{"formula": "tetragonal GeO₂Zn", "sg": "P4mm, tetragonal", "xc": "DFT (r2SCAN)", "electron band mass [m_0]": 0.56}
{"formula": "trigonal In₂N₄ScY", "sg": "P3m1, trigonal", "case": "(11-20)-plane biaxial strain: -1.5%", "xc": "hybrid DFT (HSE06)", "calculated band-gap energy [eV]": 1.77}
{"formula": "tetragonal HfO₄Zr", "sg": "I-4m2, tetragonal", "case": "(001)-plane biaxial strain: +1.5%", "xc": "GW (G0W0@PBE)", "calculated band-gap energy [eV]": 5.69}
{"formula": "trigonal C₃GeSi₂", "sg": "P3m1, trigonal", "xc": "rev-vdW-DF2", "cell volume per atom [Å^3/atom]": 11.6}
{"formula": "FIPb", "case": "free-standing 2D crystal, in-plane εxx = εyy = +1.5%", "xc": "DFT-PBEsol", "EA [eV]": 4.32}
{"formula": "orthorhombic Al₃AsGa₂Sb₄", "sg": "Imm2, orthorhombic", "xc": "DFT-PBEsol", "cell volume per atom [Å^3/atom]": 27.7}
{"formula": "orthorhombic GeNi₂Si", "sg": "Pmc2₁, orthorhombic", "case": "(001)-plane biaxial strain: -3%", "xc": "DFT (LDA)", "unit-cell parameter a [Å]": 3.293, "b-axis lattice constant [Å]": 5.411, "unit-cell parameter c [Å]": 5.329, "crystal density [g cm⁻³]": 7.628, "mean nearest-neighbor separation [Å]": 2.268, "distance from nickel to the closest atom in its first coordination shell [Å]": 2.245}
{"formula": "trigonal Mg₄SeTe₃", "sg": "P3m1, trigonal", "case": "(0001)-plane biaxial strain: +1.5%", "xc": "vdW-DF-cx", "elastic strain energy [meV per atom]": 2.702, "mean in-plane normal stress in the tension-positive convention [GPa]": 0.873}
{"formula": "tetragonal GeS₂Sc₂Te₂", "sg": "I-4m2, tetragonal", "xc": "MACE-MPA-0 (machine-learned potential)", "cell volume per atom [Å^3/atom]": 25.1}
{"formula": "LiAsO2", "sg": "R-3m", "xc": "DFT-PBEsol", "calculated band-gap energy [eV]": 0.97}
{"formula": "monoclinic GeSSe", "sg": "Cc, monoclinic", "xc": "DFT-PBEsol", "cell volume per atom [Å^3/atom]": 25.4}
{"formula": "w-BN", "sg": "P63mc", "xc": "PET-MAD-S 1.6+D3(BJ) (machine-learned potential)", "minimum optical phonon frequency ω_min at the Γ point (imaginary modes negative) [cm-1]": 463.6}
{"formula": "InGa2Al2N5", "sg": "Cm", "case": "+0.8% uniaxial strain along [001]", "xc": "PET-OMat-S (machine-learned potential)", "elastic strain energy [meV per atom]": 0.373, "uniaxial stress (tension positive) [GPa]": 1.256}
{"formula": "MgNi11O16", "sg": "C222", "xc": "PBE+U", "unit-cell parameter a [Å]": 8.047, "b-axis lattice constant [Å]": 9.034, "unit-cell parameter c [Å]": 7.833}
{"formula": "C15 Mo₂Zr", "case": "(001)-plane biaxial strain: -0.8%", "xc": "DFT (r2SCAN)", "minimum optical phonon frequency ω_min at the Γ point (imaginary modes negative) [cm-1]": 170.1}
{"formula": "HgZn3S4", "sg": "P3m1", "xc": "PET-MAD-S 1.6+D3(BJ) (machine-learned potential)", "incompressibility [GPa]": 72}